Formula & Symmetry & Case & Theory & Remark & Result \\
\hline
PNO & I212121 & - & r2SCAN & - & hole effective mass m$_{h}$* harmonically averaged over directions 2.036 m0; shear modulus (VRH average) 59.39 GPa; VRH Young's modulus 132.6 GPa; Poisson's ratio ν$_{H}$ in the Hill approximation 0.116; polycrystalline P-wave velocity 7.096 km/s \\
C3H9ClSi & P21/m & at 8 GPa & r2SCAN+D3(BJ) & - & hole effective mass m$_{h}$* harmonically averaged over directions 1.281 m0 \\
RbKCu$_{2}$C$_{4}$ & No. 115 & at 2 GPa & r2SCAN & doubtful & hole effective mass m$_{h}$* harmonically averaged over directions 4.247 m0 \\
okayamalite (Ca$_{2}$B$_{2}$SiO$_{7}$) & - & - & LDA & doubtful & hole effective mass m$_{h}$* harmonically averaged over directions 3.362 m0 \\